| Crystal | Case | Functional | Remark | Result |
|---|---|---|---|---|
| zinc-blende boron monophosphide | Li at an interstitial site, net charge +1 e | GGA-PBEsol | - | distance from Li to B (the 4 nearest B) 2.01 Å; stretching force constant between Li and B (the 4 nearest B) 4.2 eV/Å²; distance from Li to P (the 6 nearest P) 2.31 Å; stretching force constant between Li and P (the 6 nearest P) 3.2 eV/Å² |
| Si-substituted Pbca ZrO2 (antipolar orthorhombic), Si/(all cations) = 6.25% | film constrained in plane to the (111) net of the polar phase, biaxially strained by +2%, own lowest-energy orientation, alloy modeled by one Zr30Si2O64 SQS | r²SCAN | not checked against measurements | shortest edge of the pseudocubic cell 5.099 Å; middle edge of the pseudocubic cell 5.128 Å; longest edge of the pseudocubic cell 5.286 Å |
| AlCl(ads) on Cu(111) | 0.9 nm² surface supercell | r²SCAN+rVV10//rev-vdW-DF2 | not checked against measurements; the surface itself rearranges; at best metastable in rev-vdW-DF2 | mean adsorption energy per adsorbate (negative if bound) (13.3 per nm²) -2.17 eV |
| reaction HF + Ge(OH)2(OGeH3)2 → GeH3(OH) + GeF(OH)2(OGeH3) in aqueous solution | undissociated species, c = 1 mol/L, pure H2O as implicit solvent only | DLPNO-CCSD(T)/CBS//B3LYP-D4 plus ωB97M-V/SMD solvation | checked against only a few measurements; the continuum hydrates HF too weakly | Gibbs energy of reaction at 25 °C -19.5 kJ/mol |